When a palladium interstitial defect (Pd(i)) in Si2ON2 (space group Cmc21, no. 36) is calculated with r2SCAN, the closest palladium–oxygen distance, charge state +1 is 2.28 Å, the closest palladium–oxygen distance, charge state 0 is 2.46 Å and the closest palladium–silicon distance, charge state -2 is 2.27 Å.
We ran r2SCAN+rVV10 on a slab model of the orthorhombic Pca21 ZrO2 (110) surface (free-standing, 6 cation layers) (polar axis c, bare) (remark: not checked against measurements) and found that its polar displacement at the film centre normalised to bulk, projected on the bulk polarisation direction is 94 %, its abs. IP polar displacement, cations vs. anions, film center is 0.272 Å and its absolute out-of-plane polar displacement of the cations with respect to the anions at mid-film is 0.000 Å.
When silver diffusing by the vacancy mechanism in CoSi2 (space group Fm-3m, no. 225) (on Co's site, paired with a vacancy of Co, rich limits set by the pure elements or spontaneous vacancies, ignoring other compounds) is calculated with RPBE on r2SCAN geometries (remark: the same calculation in r2SCAN missed its lab check; an upper bound; diffusion in real samples may be far faster), the Co-rich activation energy for diffusion via equilibrium vacancies is 4.02 eV and the Si-rich activation energy for diffusion via equilibrium vacancies is 2.78 eV.
When the silicon-hafnium pair (SiAl–HfAl) in θ-Al2O3 (space group C2/m, no. 12) (charge 0, Cs symmetry) is calculated with RPBE at r2SCAN's lattice, the average distance between the defect Si atom and 3 neighboring O atoms is 1.729 Å.
When the IrF6 + BCl3 → IrClF5 + BCl2F TS (ligand exchange, gas phase) (quartet path, step 1 of 2) is calculated with ωB97X-D3(BJ), the B-F bond distance (bond that forms during the reaction) is 1.41 Å and the Mayer bond order for the boron–fluorine bond established in the course of the reaction is 0.86.
When tetrakis(dimethylamido)hafnium adsorbed on a full inhibitor layer of butylamine (bound by BuNH2 → C4H11N*; 1.7 per nm²), less one molecule per cell, on a-Si3N4 with 4.3 NH2/nm² and 4.3 NH/nm² (1.16 nm² cell) is calculated with HSE06-D3(BJ)//r2SCAN+rVV10 (remark: not checked against measurements; one patch of a glass that a learned potential made; the slab has a lower form), the E_ads of the molecule (negative = bound) is -1.53 eV.
When one CH4 molecule in porous organosilicate glass (SiCOH) with two methyl groups to three Si (modelled as Si27C18O45H54) (at one cell's bottleneck, centred 2.71 Å from the nearest atom of the undisturbed glass, closest contact H to H 2.41 Å) is calculated with transition-state theory on r2SCAN+rVV10 (remark: not checked against measurements; the glass is a bond-switching model; the gas only turns or shifts at the saddle; one of the path's saddles is unconfirmed, so the barrier may be too low; a lower path may be missing; uncertain by an order of magnitude or more; a real film may be far more permeable), the cell-specific log10 permeability (mol/(m s Pa), dilute gas, T = 25 °C) is -12.0, the cell-specific log10 permeability (mol/(m s Pa), dilute gas, T = 200 °C) is -12.3 and the cell-specific log10 permeability (mol/(m s Pa), dilute gas, T = 400 °C) is -12.3.
When the Ru adatom on hcp Ru(11-20) (ideal cut) is calculated with PBEsol (remark: not checked against measurements; uses lower magnetic states in which it wasn't relaxed; this ideal face wouldn't be stable in equilibrium), the formation energy relative to the bulk is 0.13 eV.
When a single copper adatom on two pseudomorphic layers of Ru on Cu(111) is calculated with r2SCAN+rVV10 (remark: not checked against measurements; the adatom is partly embedded, or the surface buckles under it; probably depends on the cell's size; the slab's magnetism may be an artefact; the added element's arrangement is assumed), the adatom migration barrier for hopping in the most favorable direction is 0.589 eV.
When the Na-for-Li substitution at a (11-20)-plane 180° domain wall in the R3c phase of LiNbO3 (the Y wall, charge 0, defect at (0.25, 0.25, 0.25) of the non-polar parent's rhombohedral cell, one defect per 82 Å² of wall) is calculated with HSE06 on r2SCAN+rVV10 geometries (remark: not checked against measurements), the domain-wall binding energy of the defect (positive = bound) is 0.018 eV and the magnitude of the defect energy difference between the two domains is 0.001 eV.
We ran ωB97M-V/C-PCM//B3LYP-D4 on the Ge-Ge bond-breaking attack of HF2⁻(aq) on the Ge(GeH3)3-GeH3 cluster model of germanium (3 further explicit waters, etchant at 1 mol/L, direct path with no adduct) (remark: this method missed its lab check; the change with temperature is unreliable; ωB97M-V's barriers for Ge and SiGe are far above those from measured etch rates) and found that its common logarithm of the transition-state theory (TST) rate per bond per second in 1 molar etchant at 80 °C is -15.5.
When the etch step (*C)3Si(OH) + H2O(g) + H2O(g) → (*C)2Si(OH)2 + *CH + H2O(g) (H2O breaking the Si-C back bond, with a second H2O as the proton's relay) on 4H-SiC(0001) with one OH bonded to every surface silicon atom (0.98 nm² cell) is calculated with r2SCAN+rVV10 (remark: on the hexagonally stacked one of this polytype's two terraces), the post-reaction outward dipole of the simulation cell minus that of the pre-reaction surface (any gas-phase product excluded) is 0.01 e Å.